Formula & System & Method & Remark & Result \\
\hline
interstitial O near the interface of amorphous HfO2 on monolayer WSe2 & 0.2 Å into the monolayer WSe2 from interface 1, bonded to 1 Hf + 1 Se at charge 0, bonded to 3 Hf at charge -2 & r²SCAN+rVV10 & one site in one model; a metastable level in HSE06; the same calculation in HSE06 missed its lab check & transition level above valence band of monolayer WSe2 (0/-1) 0.83 eV \\
Se vacancy near the interface of amorphous Al2O3 on monolayer WSe2 & 1.5 Å into monolayer WSe2 from interface 2, site bonded to 3 W & HSE06+D3(BJ) & one site in one model; not converged with the cell's size; this method missed its lab check & transition level above valence band of monolayer WSe2 (-1/-2) 1.73 eV; transition level below conduction band of monolayer WSe2 (-1/-2) 0.02 eV; transition level above valence band of amorphous Al2O3 (-1/-2) 3.92 eV; transition level below conduction band of amorphous Al2O3 (-1/-2) 1.51 eV \\